According to r²SCAN+rVV10 on rescaled r²SCAN geometries, Br trapped at a vacancy of N in HfN [Fm-3m] (Br next to 6 Hf and 12 N) (remark: not checked against measurements; the small cell strains the interstitial, raising its energy) has a binding energy of interstitial Br to the vacancy (positive if they attract, without zero-point energy) of 5.82 eV and a binding energy of interstitial Br to the vacancy (positive if they attract, with zero-point energy from r2SCAN) of 5.82 eV. According to RPBE on rescaled r²SCAN geometries, Br bound to the W vacancy in tungsten mononitride [Pm3̄m] (Br next to 3 W and 7 N, host N displaced off the lattice sites) (remark: not checked against measurements; the lowest interstitial has a host atom off its site, which may take a high barrier to reach; in the undisturbed crystal it would dissolve less, bind to vacancies much more strongly and perhaps move faster; the small cell strains the interstitial, raising its energy) has a binding energy of interstitial Br to the vacancy (positive if they attract, without zero-point energy) of 4.27 eV and a binding energy of interstitial Br to the vacancy (positive if they attract, with zero-point energy from r2SCAN) of 4.27 eV.